Crystal & Space group & Functional & Remark & Relative energy vs. the Pm-3m polymorph [meV atom⁻¹] \\
\hline
PbZrO3 & Amm2 & GGA-PBE & - & -44.17 \\
PbTiO3 & P4mm & MS2 & doubtful: it includes the strain energy of another functional's geometry & 0.30 \\